First-principles data

1. CdGeAs2 (Ama2): DFT (PBEsol) DOS near EF (about ±0.4 eV) 0.208 states/eV per atom
2. C18H12CuS12 (P-1): DFT (LDA) DOS near EF (about ±0.4 eV) 0.127 states/eV per atom
3. Ti4Ru2NiAl9 (P4mm), +3% uniaxial strain along [001]: DFT (LDA) DOS near EF (about ±0.4 eV) 0.710 states/eV per atom
4. NbW3S4Se4 (Imm2), +3% uniaxial strain along [001], other dimensions held: r2SCAN+D3(BJ) DOS near EF (about ±0.4 eV) 0.289 states/eV per atom, strain energy 11.26 meV per atom, axial stress under uniaxial loading (tensile positive) 5.790 GPa
5. TaRe3S4Te4 (Pm): optB88-vdW DOS near EF (about ±0.4 eV) 0.230 states/eV per atom
6. MnTiSb2 (P-3m1), spins up-up-down: MS-B86bl DOS near EF (about ±0.4 eV) 0.608 states/eV per atom, DOS spin polarization near EF -0.51 %, maximum site-projected spin moment 3.649 μ_B
7. W2FePt9 (P4/mmm): r2SCAN+rVV10 DOS near EF (about ±0.4 eV) 0.806 states/eV per atom, DOS spin polarization near EF -50.23 %, maximum site-projected spin moment 3.492 μ_B
8. HfWN2 (P-6), -1.6% biaxial strain in the (10-10) plane: DFT (r2SCAN) DOS near EF (about ±0.4 eV) 0.146 states/eV per atom, strain energy 11.68 meV per atom, ⟨σ∥⟩ (tension positive) -10.22 GPa
9. TaIn2O4 (Imma): DFT (r2SCAN) DOS near EF (about ±0.4 eV) 0.162 states/eV per atom
10. Zr6CN5 (C2/m), -2% uniaxial strain along [010]: DFT (PBEsol) DOS near EF (about ±0.4 eV) 0.281 states/eV per atom, strain energy 6.202 meV per atom, axial stress under uniaxial loading (tensile positive) -8.193 GPa
11. Sc2BiSb (P63/mmc): hybrid DFT (HSE06) DOS near EF (about ±0.4 eV) 0.158 states/eV per atom
12. Zr3TiSb4 (P-6m2), P-6m2 order with 0% unlike pairs: mBEEF DOS near EF (about ±0.4 eV) 0.562 states/eV per atom
13. Sc2Al3SiGe (P-1), P-1 order with 0% unlike pairs: DFT (r2SCAN) DOS near EF (about ±0.4 eV) 0.289 states/eV per atom, configurational energy (Cm ordering taken as zero) -1.031 meV per atom
14. Pd7Ag4 (C2/m): OFR2 DOS near EF (about ±0.4 eV) 0.961 states/eV per atom
15. BaMgZnGa2 (I-4m2): DFT (r2SCAN) DOS near EF (about ±0.4 eV) 0.446 states/eV per atom
16. PbNb6S16 (Amm2): DFT (PBEsol) DOS near EF (about ±0.4 eV) 0.354 states/eV per atom
17. TiFe6Ge4Si2 (P6/mmm), +1.5% uniaxial strain along [1-100]: HSEsol (remark: doubtful: the run may have ended in a false, metastable or unconverged electronic or spin state) DOS near EF (about ±0.4 eV) 0.326 states/eV per atom, maximum site-projected spin moment 2.655 μ_B
18. Ta2InSe2S2 (Cc), Cc order with 57% unlike pairs: DFT (PBEsol) DOS near EF (about ±0.4 eV) 0.392 states/eV per atom, configurational energy (Imm2 ordering taken as zero) 6.874 meV per atom
19. Fe4Ge (I4/m), spins up-up-down: DFT (PBEsol) DOS near EF (about ±0.4 eV) 1.397 states/eV per atom, DOS spin polarization near EF -6.23 %, maximum site-projected spin moment 1.820 μ_B, energy referenced to the calculation started from parallel spins 214.5 meV per Fe atom
20. ScAuSn (Pnma): DFT (r2SCAN) DOS near EF (about ±0.4 eV) 0.545 states/eV per atom, relative energy vs. the P-62m polymorph 16.40 meV per atom
21. Cu2Al9 (P21/c), +6.75% shear strain between [010] and [100]: DFT (PBEsol) DOS near EF (about ±0.4 eV) 0.350 states/eV per atom, shear stress τ 2.550 GPa
22. TaAg2Al2Ge (I4/mmm), on the lattice of TaNi2Al2Ge: HISS+SOC DOS near EF (about ±0.4 eV) 0.342 states/eV per atom
23. MoCo3 (R-3m): DFT (PBEsol) DOS near EF (about ±0.4 eV) 0.941 states/eV per atom, DOS spin polarization near EF -1.72 %, maximum site-projected spin moment 0.291 μ_B
24. La2PdPtAl2N2 (P2_1/m), on the lattice of La2PdPtGa2N2: DFT (r2SCAN) DOS near EF (about ±0.4 eV) 0.333 states/eV per atom